Calculations on monoclinic AuIn (P21/m, No. 11) with r2SCAN yield an atomic volume of 21.3 Å³ per atom.
With r2SCAN+SOC, we obtain for trigonal Ti3C2 (P-3m1, No. 164) an atomic volume of 12.1 Å³ per atom.
With PBEsol, we obtain for orthorhombic Sn3Si (Imm2, No. 44) an atomic volume of 30.5 Å³ per atom.
With mBEEF, we obtain for cubic TaPt (Pm-3m, No. 221) a DOS near EF (about ±0.2 eV) of 1.271 states/eV per atom and an average band velocity magnitude at EF of 4.833 10⁵ m/s.